{"formula": "ordered Ba0.5Sr0.5Cl2", "sg": "R-3m, #166", "xc": "r2SCAN+rVV10 shifted to the HSE06 gap", "direct absorption edge (α = 1 μm⁻¹) [eV]": 7.11, "theoretical absorption threshold measured from the band-gap energy [eV]": 0.40, "direct absorption edge (α = 10 μm⁻¹) [eV]": 7.41, "direct optical absorption coefficient α at λ = 589 nm [per μm]": 0.00, "limiting efficiency of a 0.5-micrometre-thick solar cell based on the direct absorption spectrum [%]": 0.0}
{"formula": "NaMo2O2(PO4)(P2O7)", "sg": "P21/c", "xc": "r2SCAN+U", "B/G": 1.61, "longitudinal elastic wave velocity (vl) [km/s]": 5.54, "transverse elastic wave velocity vt [km/s]": 3.23, "Debye-averaged speed of sound [km/s]": 3.58, "Debye temperature θD [K]": 452, "glass limit of κ_lat [W/m·K]": 1.2}